First-principles data

Within r²SCAN, ZrSc2CsTe2 [P4/mmm] is found to have a bulk elastic modulus of 45 GPa.
La3SiN4 [I4/mcm] was studied in r²SCAN, where its bulk elastic modulus equals 137 GPa.
Within r²SCAN, AlCo5Th4Y8 [Immm] is found to have a bulk elastic modulus of 60 GPa.
AlTiAg2 [P2/m] was studied in r²SCAN, where its bulk elastic modulus equals 111 GPa.
Within r2SCAN+D4, BiAsSe3 [C2/m] is found to have a bulk elastic modulus of 24 GPa.
SnBe2Ge2As2Te [P-4m2] was studied in r²SCAN, where its bulk elastic modulus equals 65 GPa.
Zr3Te4 [P63/m] was studied in r2SCAN+rVV10, where its bulk elastic modulus equals 50 GPa.
αII-VO5P was studied in r2SCAN+D4, where its bulk elastic modulus equals 52 GPa.
Within r2SCAN+rVV10, ZnKN [I4/mmm] is found to have a bulk elastic modulus of 33 GPa.
Cd3Cs5F11 [P4/mmm] was studied in r2SCAN+rVV10, where its bulk elastic modulus equals 51 GPa.
VAgP2S6 [P2/c] was studied in r2SCAN+rVV10, where its bulk elastic modulus equals 32 GPa.
Cu2Ni4Te3O12 [P-1] was studied in r2SCAN+U, where its bulk elastic modulus equals 92 GPa.
Within r²SCAN, AuCa3 [Pnma] is found to have a bulk elastic modulus of 27 GPa.
Ru8HfSi7 [R-3m] was studied in r²SCAN, where its bulk elastic modulus equals 267 GPa.
Within LDA, BiIn [P4/nmm] is found to have a bulk elastic modulus of 44 GPa.
Within r²SCAN, Ti8In3O4Te8 [P4/mmm] is found to have a bulk elastic modulus of 43 GPa.